According to r²SCAN molecular dynamics, a PKA on the Mo sublattice of MoS₂ (2H form, one trajectory with 42.8 eV transferred to an atom bound to 6 sulfur atoms, supercell of 150 atoms at 0 K on the r2SCAN+rVV10 lattice, initial momentum approx. 3° off [1̄010] and 38° off the direction toward a bonded neighbour, its line passing 1.5 Å from the S site 1.9 Å further on) has a number of atoms left out of place (interstitial, shifted or on another element's site) of 2, a number of atoms that took a like atom's site of 0.00 and a final distance of the struck atom from its site of 3.2 Å.

At the r²SCAN molecular dynamics level, a recoiling Te atom in Sb2Te3 (tetradymite structure, bonded to 3 Sb, 140-atom cell at 0 K, at r2SCAN+rVV10's lattice, kicked along [0.09 0.91 -1 0.08], 16° from pointing at a bonded neighbour, on a line that passes 0.8 Å from the Sb atom 2.9 Å ahead, one trajectory after a recoil of 17.2 eV) shows a number of atoms left out of place (interstitial, shifted or on another element's site) of 1, a number of atoms that took a like atom's site of 0.00 and a final distance of the struck atom from its site of 0.0 Å.